Simulation summary

La substituting for Y in Y2Pt3Cu [P63/mmc] (1 in 12) was studied in hybrid DFT (HSE06), where its ΔE_sub equals 0.4 eV. A neutral platinum vacancy defect (next to 2 Ag and 10 Pt) in Pt₇Ag [Fm-3m] (periodic cell with 32 atoms) was studied in WC, where its DOS within ~0.4 eV of E_F equals 1.225 states/eV per atom. Within DFT (r2SCAN), RuPt₂Au [R-3m] is found to have a mean atomic volume of 15 Å³ per atom. Pt₅Al [Cmmm] was studied in DFT (PBEsol) (remark: without LO-TO splitting), where its highest Γ-point phonon frequency equals 253 1/cm. A neutral sodium vacancy defect in NaFe₂BiO₆ [R3] (periodic cell with 40 atoms) was studied in N12-SX (remark: doubtful: the moment doesn't fit the electron count, so bands are partly filled on this k-mesh), where its theoretical HOMO-LUMO energy gap ΔE_HL equals 0.000 eV, its total spin moment m_s of the cell equals 28 Bohr magnetons and its maximum spin magnetic moment on a single atom equals 3.219 Bohr magnetons. Neutral antisite chromium on the zinc sublattice in CrRu₂Zn [P4/mmm] (periodic cell with 32 atoms) was studied in DFT (r2SCAN), where its DOS within ~0.4 eV of E_F equals 0.827 states/eV per atom, its spin polarization near E_F equals 54.13 %, its total spin moment m_s of the cell equals 9.869 Bohr magnetons and its maximum spin magnetic moment on a single atom equals 1.980 Bohr magnetons. Within MACE-MPA-0 (machine-learned potential), a neutral N interstitial in Ru5CuAl6 [Immm] (24-atom cell, from the pure elements) is found to have a defect formation energy of 1.1 eV. A (010) slab of NiSn₂ [Pnma] (d_slab = 4.0 Å) was studied in DFT (r2SCAN), where its surface energy γ equals 0.8 J m-2.